Simulation summary

According to hybrid DFT (HSE06), TlF (thallium monofluoride) [#221] has a calculated energy gap of 1.55 eV.